Calculated properties

According to rev-vdW-DF2//r2SCAN+rVV10, MoO₂Cl₂/GaN(101̄0) with Ga–F capping on every top Ga and N–H capping on every top N (coverage 1.01 per nm², reacted: MoO2FCl2 (with F from the surface, on F and Ga)) (remark: not checked against measurements; other products may be lower) has a reactive adsorption energy from the gas (negative if exothermic) of -0.92 eV.
According to RPBE//r2SCAN+rVV10, the reaction 1/2 H2(g) → H(surface) on H-covered Nb(110) at a coverage of 9.8 H atoms/nm², starting from the clean surface (0.92 nm² cell) (remark: r2SCAN+rVV10 missed its lab check) has a mean reaction energy (from zero up to this coverage) of -0.81 eV and a mean reaction energy (from 6.5 per nm² up to this coverage) of -0.76 eV.
At the rev-vdW-DF2//r2SCAN+rVV10 level, the removal of one surface atom as SiI4(g) on 4H-SiC(0001̄) surface with every top-layer C capped by one H, after 12.2 H per nm² are exchanged for I (0.98 nm² cell) (remark: not checked against measurements; a rebuilt layer, which a real surface needn't reach; an upper bound; on the hexagonally stacked one of this polytype's two terraces) shows a removal energy (at the easiest site found, with any ligands taken from the surface) of 0.67 eV.
According to r2SCAN+rVV10, HBr adsorbed on Ge(110), with one H on each top Ge atom (coverage 0.74 per nm², intact) has a shortest nonbonded distance from adsorbate H to surface H of 1.77 Å and a largest change in Br-H bond length on adsorption of 0.014 Å.
At the ωB97M-V//ωB97X-D3(BJ) level, the gas-phase dissociation S(NHMe)(NEtMe)⁻ (in loosely held pieces) → S(NEtMe) + NHMe⁻ (remark: not checked against measurements; the ion is at best metastable) shows a dissociation energy at 0 K of 1.34 eV.
According to r2SCAN+rVV10, a (001)-oriented ferroelectric PbTiO₃ film (P4mm) sandwiched between short-circuited ruthenium-terminated RuAl(001) electrodes (16 cation planes thick, ending in TiO2 below and PbO above, CsCl-type RuAl strained to fit the film, abrupt single-domain model, polarized away from the top interface, at the interface that the polarization points away from) (remark: not checked against measurements; the electrode is strained by up to 8.0%) has an areal density of contacts from the film's O to the electrode's Ru of 6.6 per nm², a shortest length of contacts from the film's O to the electrode's Ru of 1.87 Å, a mean length of contacts from the film's O to the electrode's Ru of 1.87 Å, an areal density of contacts from the film's Pb to the electrode's Ru of 6.6 per nm², a shortest length of contacts from the film's Pb to the electrode's Ru of 2.74 Å and a mean length of contacts from the film's Pb to the electrode's Ru of 2.74 Å.
According to RPBE, a single fluorine atom on the (100) face of tungsten (remark: not checked against measurements) has an adsorption energy from the free atom (negative if bound) of -5.291 eV.
At the LAK on r2SCAN geometries level, an In atom (bonded to 5 O; 3.01 Å from the defect) at interstitial H (charge -1; as a hydroxyl; nearest metals Ga at 2.4 Å, In at 2.8 Å, In at 3.0 Å, In at 3.2 Å and Ga at 3.2 Å) in amorphous In-Ga-Zn-O (In:Ga:Zn = 3:2:1) (remark: such values missed their lab check, which had only other elements; a learned potential made the glass; it may ionize in a larger cell; metals trap two of the electrons, and in HSE06 such forms are almost never as stable as charge +1; includes a lasting rearrangement of the glass) shows a quadrupole coupling C_Q of ¹¹⁵In of 99 MHz.
According to rev-vdW-DF2, a lone Ti adatom on biaxially stretched single-layer MoS₂ (3% tensile strain) (remark: the same calculation in r2SCAN+rVV10 missed its lab check on metal adatoms; functionals disagree on its spin) has an adsorption energy from the free atom (negative if bound) of -3.174 eV.
At the binary-encounter-Bethe (BEB) theory on G0W0 levels//ωB97X-D3(BJ) level, gaseous AlMe2(acac) (name: (acetylacetonato)dimethylaluminium) (remark: not checked against measurements) shows an electron-impact ionization rate coefficient (Maxwellian electrons, kT = 2 eV) of 5.9e-16 m³/s, an electron-impact ionization rate coefficient (Maxwellian electrons, kT = 3 eV) of 4.8e-15 m³/s, an electron-impact ionization rate coefficient (Maxwellian electrons, kT = 5 eV) of 3.2e-14 m³/s and an electron-impact ionization rate coefficient (Maxwellian electrons, kT = 10 eV) of 1.7e-13 m³/s.
At the TASK on r2SCAN geometries level, wurtzite CdSe (P6₃mc) in which 1.39% of the Cd sites hold Al, a dopant density of 2.4×10²⁰ cm⁻³ (periodic array of neutral dopants, at the undoped r2SCAN+rVV10 lattice, no spin-orbit coupling) (remark: not checked against measurements) shows a Fermi level above the conduction band edge (undoped host with as many electrons in rigid bands) of 0.683 eV and a density of states at the Fermi level (undoped host with as many electrons in rigid bands) of 7.1e+20 per eV per cm³.
At the r2SCAN ΔSCF on r2SCAN+rVV10 geometries level, a C atom (bonded to 2 O, and to N of the surface) of intact adsorbed CO2 on clean β-Si₃N₄(0001) surface (coverage 0.67 per nm²) (remark: not checked against measurements; the surface is metastable, as it has a lower form; less sure, as electrons probably drifted into a level that the hole pulls down) shows a core-level C 1s binding-energy shift (relative to C bonded to 2 O in gaseous CO2) of -2.10 eV and a final-state (screening) part of the C 1s shift (relative to C bonded to 2 O in gaseous CO2) of -3.70 eV.
At the r2SCAN+rVV10//rev-vdW-DF2 level, the reaction Ru(dmbd)(CO)3* → Ru(CO)3* + dmbd* on Al-terminated RuAl(100) precovered with 1.9 CH3CH(CH2)CH3 per nm² (1.61 nm² cell, dmbd: 2,3-dimethylbutadiene) (remark: the same calculation in rev-vdW-DF2 missed its lab check on clean surfaces' barriers; DFT didn't follow the whole path) shows an activation barrier from the adsorbed reactant of 0.42 eV.
According to LAK ΔSCF on r2SCAN geometries, a Zn atom (neighbours O at 1.85, 1.86, 2.06 and 2.41 Å; nearest metal In at 2.87 Å; 2.63 Å from the defect) at an O vacancy (charge +2; the missing O was bonded to 2 In and 2 Zn; nearest metals Zn at 2.2 Å, In at 2.5 Å, Zn at 2.6 Å, In at 2.7 Å and Zn at 3.6 Å) in amorphous In-Ga-Zn-O (In:Ga:Zn = 3:1:1) (remark: not checked against measurements; a learned potential made the glass; without the cell's charged background, about 0.2 eV higher per unit of positive charge) has a core-level Zn 2p binding-energy shift (relative to its element's mean in the defect-free film) of 0.89 eV.
According to rev-vdW-DF2//r2SCAN+rVV10, the etch step (*Si)2(*SiF)SiF + F2(g) → (*Si)(*SiF)SiF2 + *SiF (F2 breaking the Si-Si back bond; biaxially strained by -2%) on Si(100)-2×1 with the dangling bond of every dimer atom saturated by one F (1.14 nm² cell) (remark: not checked against measurements) has a reaction energy (from the separated reactants to the product) of -6.68 eV.
According to rev-vdW-DF2, the transition state for diffusion of H into the Ru(10-10) surface (the most weakly bound atom of an adsorbed layer of 14.4 H atoms/nm² (10 per cell), with the others left on the surface, between its most stable site up to 2.15 Å deep and that 2.15 to 4.3 Å deep) has a height of H above the clean surface's top atoms of -2.42 Å, a distance from H to the nearest Ru of 1.66 Å, a distance from H to the nearest other H of the layer of 3.57 Å and a Bader charge of H of -0.19 e.
At the ωB97M-V/C-PCM//B3LYP-D4 with no outer waters level, the aqueous equilibrium [Ag(C2H3O2)(H2O)2] + C2H3O2⁻ ⇌ [Ag(C2H3O2)2]⁻ + 2 H2O (ligand, in any protonation state: acetate) (remark: the same calculation in ωB97M-V/SMD missed its lab check) shows a log10 of the binding constant at 25 °C of 7.3.
At the DFT (r2SCAN) level, AuAl₂ in Fm3̄m (fluorite-type structure, in shear on (001) along [110], other stresses relaxed) (remark: past the first instability in r2SCAN) shows a strain normal to the plane (at 28% shear strain) of -3.4 %.
At the ωB97M-V//r2SCAN+rVV10 level, the reaction In(CH3COO)2* + F* + CH3COOH(g) → In(CH3COO)3* + HF(g) at a top In atom (originally bonded to 3 O and 3 F) on fluorinated bixbyite In₂O₃(111) with 3.4 F/nm² (1.78 nm² cell) (remark: not checked against measurements; a state may be metastable) shows a reaction energy of the ligand's uptake of -0.21 eV.
According to r2SCAN + T-matrix and Boltzmann transport, Zr substituting for Ga in cubic GaAs (neutral, 1 unpaired electron, 1e20 defects/cm³) (remark: this method missed its lab check; leaves out scattering by the defect's spin or reorientation) has a reduction of the lattice thermal conductivity at 300 K of 62 % and an added thermal resistivity at 300 K of 39 m K/kW.
At the LAK with a full core hole on r2SCAN geometries level, an O atom (neighbours Zn at 2.05 Å (which has 4 O), In at 2.21 Å (5 O), In at 2.22 Å (5 O), In at 2.27 Å (5 O); 1.64 Å from the defect) at an O vacancy (charge +2; the missing O was bonded to 2 In and 1 Zn; nearest metals Zn at 1.9 Å, In at 2.2 Å, In at 2.3 Å, In at 3.2 Å and In at 3.5 Å) in amorphous In-Ga-Zn oxide (In:Ga:Zn = 10:1:1) (1 eV broadening, energy scale calibrated to ZnO's measured peak) (remark: not checked against measurements; a learned potential made the glass) shows a peak cross-section of the O K-edge absorption (1st of 2 peaks) of 1.16 Mb and a peak cross-section of the O K-edge absorption (2nd of 2 peaks) of 0.74 Mb.
According to hybrid DFT (HSE06), the Nb–Si complex (Nb_Hf–Si_Hf) in monoclinic HfO₂ (charge -2, spin 1/2, about C1 symmetry, nucleus: Nb with 7 O at 2.09 to 2.30 Å, part of the defect and with the most spin) (remark: transition-metal guests' couplings missed their lab check; may be spin-contaminated; much of the isotropic part may be the PAW potential's error; the PAW potential put a test molecule's isotropic part far off; the orbital term is left out, and may be large) has an isotropic ⁹³Nb hyperfine coupling a of -521 MHz.
At the RPBE on rescaled r2SCAN geometries level, a single C atom inserted into amorphous Ta₅₀N₃₂O₁₈ (in one cell, at the highest saddle of the easiest endless path, with nearby atoms Ta 2.02, Ta 2.03, Ta 2.16, Ta 2.20 Å away, without zero-point energy) (remark: not checked against measurements; a cell of the glass isn't fully settled; the settled glass's own saddles weren't calculated, which makes the barrier unsure; a most stable site has a host atom moved to another place, and a lower one may have been missed; for H in metallic glasses such barriers are mostly above the measured ones; a learned potential made the glass) shows an activation energy of diffusion of 3.09 eV.
At the RPBE//rev-vdW-DF2 level, the reaction TaF5* → TaF4* + F* on Al-terminated Al3Ta(110) precovered with 17.2 H per nm² (1.4 nm² cell) (remark: the surface itself rearranges; the search may have missed a lower arrangement of the layer; may include a further rebuilding of the surface) shows an activation barrier from the adsorbed reactant of 0.66 eV.